We ran r2SCAN on D019 SnMn$_3$ and found that its largest phonon frequency in the Brillouin zone is 234 cm^-1, its average phonon frequency is 153 cm^-1, its Debye temperature from the mean phonon frequency is 294 K, its maximum phonon gap width Δω$_{max}$ is 0 cm^-1, its zero-point vibrational energy is 28.5 meV/atom and its specific heat c$_v$ at 298 K is 0.335 J g⁻¹ K⁻¹.